AlEt3 adsorbed on bare monoclinic HfO2(001), coverage 0.95 per nm², reacted: split into AlC4H10 (on Hf and O) and C2H5 (on Hf), 1 Al-C bond opened by ωB97M-V//r²SCAN+rVV10 (remark: not checked against measurements; counts from the monomer, though the vapour can be largely dimers; the surface is metastable, as it has a lower form; other products may be lower) -> energy of reactive adsorption from the gas phase, negative for exothermic adsorption -3.87 eV
diamond cubic Si, N-As pair (Nᵢ–As_Si), N↑ − N↓ equivalent to 0 μB at q = +2 and 1 μB at q = +1 by DD-r²SCAN (remark: one charge is never the lowest (negative U); the pair isn't bound at some charges; other motions may carry the capture; such barriers missed their lab check, and real ones can be far lower) -> Eb (Marcus), electron capture, q = +2 1.58 eV
Cu (Fm-3m, no. 225), cleavage along a (111) plane doped with Al at Cu sites, aluminum sheet concentration 9.04/nm², equivalent to 1 in every 2 primitive planar cells, neutral supercell, split at an interlayer distance of 2.06 Å by r²SCAN -> normal traction Tn at rigid opening δ = 0.25 Å 17.4 GPa, normal traction Tn at rigid opening δ = 0.45 Å 20.7 GPa, normal traction Tn at rigid opening δ = 0.65 Å 19.6 GPa, normal traction Tn at rigid opening δ = 0.9 Å 15.9 GPa, normal traction Tn at rigid opening δ = 1.4 Å 9.17 GPa, normal traction Tn at rigid opening δ = 2.2 Å 3.04 GPa
OH-terminated α-cristobalite SiO₂(101) with 4.9 single Si-OH groups per nm², band of the antisymmetric Mo-Cl stretch of Cl bonded to Mo (the lower in wavenumber of 2 such; one mode per cell) at the reacting site after the step O-MoCl4* + SiH4 → O-MoHCl3* + SiH3Cl (earlier: MoCl5 binds at O-H and loses Cl as HCl), slab model with a cell area of 1.6 nm² by r²SCAN+rVV10 (remark: such values missed their lab check in r2SCAN+rVV10; noisy force constants; the product may have lower forms; less sure, as it couples to atoms that were held) -> harmonic normal-mode frequency 332 1/cm
amorphous In-Ga-Zn oxide (In:Ga:Zn = 1:2:1), Ga atom (bonded to 5 O at 1.84 to 1.94 Å), defect-free, quenched sample 6 by HSE06 on r²SCAN geometries (remark: such values missed their lab check; a learned potential made the glass) -> nuclear quadrupole coupling constant C_Q of ⁷¹Ga 8.2 MHz
2H-WS2 (P63/mmc), Nb on W's site next to interstitial H, 2H polytype, at the measured lattice, charge 0, atom: S with 2 W at 2.41 Å and 1 Nb at 2.43 Å, 2.4 Å from the defect by HSE06 ΔSCF on r²SCAN geometries (remark: such values missed their lab check, which had only other elements) -> S 2p XPS chemical shift relative to the defect-free host -0.29 eV
OH-terminated α-Al₂O₃(1-102) with terminal and bridging OH densities of 4.1 and 4.1 nm⁻², respectively, surface O atom (bonded to H and 3 Al; donating an H bond to O; 1.4 Å below the adsorbate-free surface's top heavy atom) beside reacted acetylacetone (enol) (split into C5H7O2 (on Al) and H (on O)), areal coverage of 0.82 per square nanometer by r²SCAN+rVV10 (remark: other products may be lower) -> r(O-H) 1.00 Å, length of the shortest oxygen–aluminum bond 1.87 Å, largest bonded O–Al distance 1.95 Å, H···O hydrogen-bond length (as donor) 1.51 Å
bare β-Si3N4(0001), C atom (bonded to H and 2 C, and to N of the surface) of intact adsorbed Ru(EtCp)2, coverage 0.67 per nm² by HSE06 ΔSCF on r²SCAN+rVV10 geometries (remark: its lab check passed, but had no case like this; the surface is metastable, as it has a lower form; partly dissociated, with a bond stretched by over 18%) -> C 1s binding energy (referenced to the vacuum level of the adsorbate-free surface, calibrated to one measured line) 291.35 eV
SiH₃OCH(CH₃)₂* → CH₃CH(CH₃)O* + SiH₃* on Si/Ti-terminated Ti₅Si₃(0001) by harmonic transition-state theory on optB88-vdW//rev-vdW-DF2 (remark: the same calculation in rev-vdW-DF2 missed its lab check on barriers; the program warned about an electronic state; the barrier may be too low, as DFT didn't follow the whole path; it probably has a faster way to split) -> base-10 logarithm of the forward reaction rate constant in s⁻¹ at 200 °C 10.1, base-10 logarithm of the forward reaction rate constant in s⁻¹ at 300 °C 10.7, base-10 logarithm of the forward reaction rate constant in s⁻¹ at 400 °C 11.0, log10 of the reverse reaction rate per site in s⁻¹ at unit coverages and 300 °C -0.8, log10 of the reactive uptake coefficient per gas-surface collision at T = 300 °C 0.0
a-In–Ga–Zn–O with cation ratio In:Ga:Zn = 5:1:3, Zn atom (bonded to 4 O; 2.51 Å from the defect) at interstitial H (charge -1; as a hydroxyl; nearest metals Zn at 2.4 Å, Zn at 2.5 Å, In at 2.7 Å, In at 3.0 Å and Zn at 3.1 Å) by LAK on r²SCAN geometries (remark: such values missed their lab check; a learned potential made the glass; it may ionize in a larger cell; metals trap two of the electrons, and in HSE06 such forms are almost never as stable as charge +1) -> zinc-67 quadrupolar coupling C_Q 26.2 MHz
N/Mo(100) at a coverage of 10.1 atoms/nm², recoil ejection of N from the surface, T = 0 K, cell area A = 0.79 nm², outward recoil ⊥ surface, outermost N bound to 5 substrate Mo atoms by r²SCAN (remark: this method missed its lab check on differences between elements' cohesive energies) -> rigid dissociation energy for loss of neutral N (no atoms relaxed) 7.36 eV
reaction in water in which HF and H₃O⁺ jointly split the Nb–N bond of a NbO(OH)₂-NHNbO(OH)₂ cluster mimicking an oxidized niobium nitride surface, with 3 extra waters treated explicitly, 1 mol L⁻¹ preassembled etchant, metal first coordinates the incoming group by r²SCAN-D4/SMD//B3LYP-D4 (remark: this method missed its lab check; the metal has fewer neighbors than in many solids, so may react far more easily than its film; the metal may hold too few waters; ωB97M-V's barriers on metals are below measured ones; forms with a further bridge, which can be much lower, were left out) -> Gibbs free energy of activation ΔG‡ at 25 °C for the greatest climb from the reactants or any previously reached minimum 31.7 kJ/mol, log10 of the pseudo-first-order Eyring rate constant per bond in s⁻¹ at 25 °C and 1 mol/L preassociated etchant 7.2
the gas-phase dissociative electron attachment e⁻ + LaCp2(SiH3) → LaCp2⁻ + SiH3 by B2GP-PLYP-D3(BJ)//ωB97X-D3(BJ) (remark: not checked against measurements; a ground state's spin is unsure) -> thermochemical reaction threshold ΔE(0 K) 2.19 eV
reaction Ru(cymene)(chd)* → Ru(cymene)* + chd* on Ru(0001) precovered with 7.5 O per nm², 1.59 nm² cell, chd: 1,3-cyclohexadiene, cymene: p-cymene by rev-vdW-DF2 (remark: this method missed its lab check on clean surfaces' barriers; includes a transfer of charge that depends on the cell, and is probably overstated; the path may rise further; only an estimate, as no saddle converged) -> barrier height from the adsorbed reactant to the transition state 0.94 eV
amorphous In-Zn oxide (In:Zn = 1:2), O atom (bonded to 1 In and 3 Zn; 3.17 Å from the defect) at interstitial H (charge +1; as a hydroxyl; nearest metals Zn at 2.3 Å, Zn at 2.5 Å, Zn at 2.5 Å, In at 2.6 Å and Zn at 2.7 Å) by HSE06 on r²SCAN geometries (remark: such values missed their lab check; a learned potential made the glass) -> NQCC C_Q for ¹⁷O -2.52 MHz
ordered Hf₀.₅Zr₀.₅O₂ (Pc, no. 7), Cr-on-Hf substitution (Cr_Hf), polar o-phase, layer-ordered Hf/Zr (alternating (001) planes), q = -2, S = 2 state, quasi-C1 symmetry by PBEsol on HSE06 geometries -> combined contribution of all chromium atoms to the net spin magnetisation 3.60 electrons, combined contribution of all hafnium atoms to the net spin magnetisation 0.04 electrons, combined contribution of all oxygen atoms to the net spin magnetisation 0.28 electrons, combined contribution of all zirconium atoms to the net spin magnetisation 0.09 electrons
InAs (F-43m) with F on 3.12% of the As sites (5.6×10²⁰ cm⁻³), periodic array of neutral dopants, at the undoped r2SCAN+rVV10 lattice, site symmetry mm2, no spin-orbit coupling by TASK on r²SCAN geometries (remark: not checked against measurements) -> impurity scattering potential for electrons (rms matrix element times cell volume) at q = 0.90 Å⁻¹ and 1.27 eV from the conduction band edge 130 eV Å³
Si₀.₅Ge₀.₅(100)(2×1) surface with one hydrogen atom bonded to each end of every dimer, surface Si atom (bonded to Si and 2 Ge, and to Ti of the adsorbate; 0.1 Å above the adsorbate-free surface's top heavy atom) beside the adsorbed product of the step Si-H* + Ti(NMe2)4 → Si-Ti(NMe2)3* + HNMe2, areal coverage of 0.82 per square nanometer by r²SCAN on r²SCAN+rVV10 geometries (remark: one random arrangement of the alloy; the product may have lower forms) -> Q_Bader of Si (ground state) -0.08 e, Bader charge on core-ionised Si, counting the hole's positive charge -0.94 e
amorphous InGaZnO4 with 6.9 OH per nm², band of the twist of SiH2 bonded to N and O (mixed with the C-C stretch of CH3 bonded to C; one mode per cell) at the reacting site before the step O-SiH2(NHtBu)* + H2O → O-SiH2(OH)* + tBuNH2 (earlier: SiH2(NHtBu)2 binds at O-H and loses NHtBu as tBuNH2), 1.2 nm² cell by GGA-PBEsol (remark: such values missed their lab check in r2SCAN+rVV10; one small patch, and a learned potential made the glass) -> harmonic normal-mode frequency 781 1/cm
initially bare Ir(100), after adsorbing 10.2 S per nm², 1.18 nm² cell by r²SCAN+rVV10 (remark: from a provisional projection) -> mean ICOHP per S-Ir bond, added S with 4 Ir neighbors -2.72 eV, mean ICOBI per S–Ir bond, added S with 4 Ir neighbors 0.41
unpassivated germanium (100) in the p(2×2) tilted-dimer structure, C atom (in C8H24N4Ta; bonded to 3 H and N; one of 8 alike) of the adsorbed product of the step Ta(NMe2)5 → Ta(NMe2)4* + NMe2*, areal coverage of 0.78 per square nanometer by r²SCAN ΔSCF on r²SCAN+rVV10 geometries (remark: not checked against measurements; the product may have lower forms) -> C 1s binding energy shift with respect to C bonded to 3 H and N in gaseous pentakis(dimethylamido)tantalum 0.15 eV, initial-state part of the C 1s shift (relative to C bonded to 3 H and N in gaseous Ta(NMe2)5) 1.74 eV, final-state (screening) part of the C 1s shift (relative to C bonded to 3 H and N in gaseous Ta(NMe2)5) -1.59 eV
reactant complex of the gas-phase protolysis Ir(hfac)(CO)2 + N2H4 → Ir(NH2NH)(CO)2 + Hhfac, singlet; Hhfac: hexafluoroacetylacetone (enol), hfac: hexafluoroacetylacetonate by ωB97X-D3(BJ) -> entropy difference ΔS vs. free reactants (298 K, 1 bar) -151.4 J/(mol K), total Hirshfeld charge of the reactant 1 fragment -0.29 e
Cl on O's site in amorphous In-Ga-Zn oxide (In:Ga:Zn = 1:4:1), at an O site originally bonded to Ga at 1.85 Å, Ga at 1.90 Å, Ga at 2.13 Å, Zn at 2.20 Å by DD-PBE0 (remark: a learned potential made the glass; not checked against measurements; one site in one model) -> (-1/+1) level's depth below the conduction band minimum 0.29 eV
RuAl(001)/PbTiO₃(001)/RuAl(001) capacitor (P4mm film, Ru-terminated electrodes) under short-circuit boundary conditions, 16 cation-plane slab terminated by TiO₂ at the bottom and PbO at the top, RuAl electrodes (CsCl structure type) strained in-plane to the film, abrupt interfaces, single domain, P down (toward the bottom interface) by r²SCAN+rVV10 (remark: not checked against measurements; the electrode is strained by up to 8.0%; carriers spilled into the film in r2SCAN+rVV10, so barriers and fields reflect a pinned band edge, not the interface) -> out-of-plane polarisation at the film centre normalised to the bulk value 91 %
amorphous In-Ga-Zn oxide (In:Ga:Zn = 2:1:2), Ga atom (bonded to 4 O at 1.80 to 1.89 Å) (the 2nd highest in coupling of 3 such), defect-free, quenched sample 6 by HSE06 on r²SCAN geometries (remark: such values missed their lab check; a learned potential made the glass; the sign means little, as η is near 1) -> nuclear quadrupole coupling constant C_Q of ⁷¹Ga 16.2 MHz
wurtzite AlN, N-Si pair (Nᵢ–Si_Al), charge +1, spin 1/2, about Cs symmetry, nucleus: Al with 4 N at 1.86 to 1.88 Å, 2.9 Å from the atom with the most spin by r²SCAN on HSE06 geometries (remark: the isotropic part lacks core polarization) -> isotropic hyperfine parameter a for ²⁷Al -14.4 MHz, ²⁷Al anisotropic hyperfine constant b (A∥ = a + 2b) 0.40 MHz
α-Ga2O3 (R-3c) with Ge on 1.56% of the Ga sites (6.5×10²⁰ cm⁻³), periodic array of neutral dopants, at the undoped r2SCAN lattice, no spin-orbit coupling by TASK on r²SCAN geometries (remark: the same calculation in HSE06 missed its lab check) -> m*e,opt of the undoped host in the RBA at matched carrier density 0.388 m_0, unscreened Drude plasma frequency of the pure host with equivalent rigid-band electron doping 1.52 eV
4H-SiC, O-B pair (Oᵢ–B_Si), 4H polytype, charge -1, Cs symmetry, local vibrational mode: the 2nd highest of 5, mostly of atoms other than the defect's B and O by HSE06 at r²SCAN's lattice (remark: may lie within the host's longitudinal optical band) -> mode frequency (harmonic) 999 1/cm
hydrogenated amorphous silicon carbonitride (a-SiCN:H, 21 at.% H, Si₄₆N₃₂C₂₆H₂₈ cell), reaction Si-C + H2 → Si-H + H-C of one molecule with one Si-C bond, for one representative 1.9 Å Si–C bond, attacked Si coordinated by 3 N and 1 C, leaving C by 1 H and 3 Si, at 87°, 123° and 136° to the breaking bond by r²SCAN+rVV10 (remark: this method missed its lab check on reaction energies; the glass is a bond-switching model; this glass's gap and easiest reactions may be those of defects) -> G(products) − G(reactants) at 25 °C with each gas at 1 bar 2.71 eV, G(products) − G(reactants) at 400 °C with each gas at 1 bar 3.23 eV, G(products) − G(reactants) at 900 °C with each gas at 1 bar 3.94 eV
VSi₂ (P6₂22, no. 180), free-standing wire, 0.65 nm across and running along [2-1-10],, 12-atom V₄Si₈ repeat unit, axial transport at 300 K by r²SCAN (remark: not checked against measurements; partly reconstructed from the ideal cut; magnetic here, unlike the bulk, perhaps spuriously; functionals differ widely on its moments; another spin state competes) -> ballistic Landauer conductance 1.49 G₀, ballistic Landauer conductance per cross-sectional area G/A 0.349 ×10¹⁵ S/m², ballistic conductance per unit area normalised by its bulk value 0.856, electrical conductivity normalized to the bulk value for the same constant relaxation time 1.52, relative contribution of the majority spin channel to the total ballistic conductance 66 %
MgO (Fm-3m, no. 225), Ti-Na pair (Ti_Mg–Na_Mg), charge -1, spin 1, about C2v symmetry, nucleus: O with 5 Mg at 2.03 to 2.10 Å and 1 Ti at 2.20 Å, 2.2 Å from the atom with the most spin, mean of 2 alike by DD-PBE0 on HSE06 geometries -> a_iso(¹⁷O) 1.00 MHz, axial component of the ¹⁷O hyperfine tensor, (A∥ − A_iso)/2 1.64 MHz, electric quadrupole interaction constant eQV_zz/h of O-17 -0.20 MHz, integrated spin magnetization in the atom's Voronoi volume 0.055 electrons
amorphous InZnO_x (In/Zn = 1/1), O atom (bonded to 3 In and 1 Zn; 2.83 Å from the defect) at an O vacancy (charge 0; the missing O was bonded to 2 In and 2 Zn; nearest metals In at 1.4 Å, Zn at 1.7 Å, In at 2.6 Å, Zn at 2.7 Å and Zn at 3.0 Å) by HSE06 on r²SCAN geometries (remark: such values missed their lab check; a learned potential made the glass; it may ionize in a larger cell) -> NQCC C_Q for ¹⁷O -3.71 MHz